[DFT-r2SCAN] C15 Fe2Y (Fd-3m): local spin moment on Y = 0.57 μB, local spin moment on Fe = 2.57 μB; vs expt.: ordered moment = 1.77 μB (MgCu2 type, for Fe)
[DFT-PBE] Fe14Y2B (P42/mnm): local spin moment on Y = 0.23 μB, local spin moment on Fe = 2.73 μB, local spin moment on B = 0.16 μB; vs expt.: ordered moment = 2.44 μB (for Fe, 20 K, 4c site, neutron diffraction)